{"compound": "HI adsorbed on Al-terminated D023-ZrAl3(110)", "method": "optB88-vdW//rev-vdW-DF2", "remark": "the same calculation in rev-vdW-DF2 missed its lab check on binding energies; some starts fell apart, so it may be short-lived", "harmonic free energy of adsorption at 10 Pa and 200 °C [eV]": 0.62, "harmonic free energy of adsorption at 10 Pa and 300 °C [eV]": 0.84, "harmonic free energy of adsorption at 10 Pa and 400 °C [eV]": 1.05}